HSE06 predicts that the (11-20) MgPbSe2 surface (space group R3m) (6.0 Å thick film) has a valence band maximum below the vacuum level of 5.44 eV.
HSE03 predicts that the (100) surface of WCoNi2 (space group I4/mmm) (5.2 Å film) (remark: doubtful: the cells may be in different spin or electronic states, so their differences needn't come from the stated change) has a WF of 4.65 eV.
HSE06 gives the (001) Pb5S2Se3 surface (space group Immm) (10.6 Å thick film) an electron affinity χ of 4.14 eV.
PBEsol gives Ir at the Pt position (Ir(Pt)) (site 2 of 5) in CrPt12Sn3 (space group P4/mmm) (sublattice concentration 1/24) a lattice parameter along the a axis of 3.960 Å, a unit-cell edge length c of 15.95 Å, a mean distance between the dopant and its 12 nearest neighbours of 2.817 Å and a relative variation of the volume per atom of -0.267 %.
PET-MAD-S 1.6 (machine-learned potential) gives the (11-20) K4NaAt5 surface (space group R-3m) (5.0 Å thick film) a specific surface energy of 0.17 J m⁻².
HSE06 predicts that the (11-20) PdNiF2 surface (space group R-3m) (4.3 Å thick film) (remark: doubtful: it includes the strain energy of another functional's geometry) has a specific surface energy of 0.40 J m⁻².
v2-sregTM gives Ru at the Ta position (Ru(Ta)) in L12 TaRh3 (space group Pm-3m) (sublattice concentration 1/8) a N(E) within ~0.4 eV of EF of 0.753 states/eV per atom.
HSE06 predicts that the (11-20) CsLuTe2 surface (space group R-3m) (8.8 Å thick film) has an electron affinity χ of 2.13 eV.
PBEsol predicts that a neutral vacant Pt site (Va(Pt)) (4-fold site) in BaPt2As2 (space group I4/mmm) (30-atom supercell, elemental reference states) has a defect formation energy of 0.23 eV.
PBEsol predicts that the (001) Nb4SnSe8 surface (space group F-43m) (10.5 Å thick film) has a specific surface energy of 0.33 J m⁻².
PBEsol predicts that the (11-20) Pt2Al3 surface (space group P-3m1) (6.3 Å thick film) has a WF of 4.74 eV.
HSE12s predicts that Sr3CaZn2 (space group P4/mmm) has a N(E) within ~0.2 eV of EF of 0.753 states/eV per atom.
SOGGA predicts that a neutral Zr vacancy (6-fold site) in Hf2Zr3N4 (space group P-3m1) (36-atom cell) has a N(E) within ~0.4 eV of EF of 0.380 states/eV per atom.
LDA predicts that the (110) Ti4NiZn surface (space group P4/mmm) (6.3 Å thick film) has a magnetization M of 0.33 Bohr magnetons per atom.
PBEsol predicts that cesium tetrafluoroarsenite (space group C2) has a theoretical E_gap of 4.65 eV.
r2SCAN predicts that the (11-20) Cs2PdTeO6 surface (space group P-3m1) (6.4 Å thick film) has a specific surface energy of 0.27 J m⁻².
HSE06 gives the (10-10) NiWP2 surface (space group P63/mmc) (14.4 Å thick film) (remark: doubtful: it includes the strain energy of another functional's geometry) a specific surface energy of 1.99 J m⁻².
SevenNet-0 (machine-learned potential) predicts that FeSi-type cobalt monogermanide has a mean atomic volume of 12.6 Å³ per atom.
HSE06 predicts that Y at the Zr position (Y(Zr)) (12-fold site) in Zr5Te4 (space group I4/m) (sublattice concentration 1/15) has a N(E) within ~0.4 eV of EF of 0.561 states/eV per atom.
HSE06 predicts that Co at the Ag position (Co(Ag)) in AgCu2PS4 (space group Pmn21) (sublattice concentration 1/4) has a theoretical widest band gap in the vicinity of the Fermi level of 1.798 eV, a theoretical energy gap between occupied and unoccupied states of 1.798 eV, a total magnetic moment per cell of 2 μ_B and a highest spin moment of any atom of 1.862 μ_B.
PBEsol predicts that the (110) Ti2MnIn surface (space group P4/mmm) (6.4 Å thick film) has a specific surface energy of 1.90 J m⁻².
PET-MAD-S 1.6+D3(BJ) (machine-learned potential) gives AgIn2SbTe2 (space group Cmc21) a B0 of 35 GPa.
r2SCAN predicts that the (11-20) Co3Ni2Ag surface (space group P-6m2) (6.4 Å thick film) has a WF of 4.29 eV.
r2SCAN predicts that Se substituting for S (site 2 of 4) in Y5S7 (space group C2/m) (1 in 21) has a N(E) within ~0.4 eV of EF of 0.160 states/eV per atom.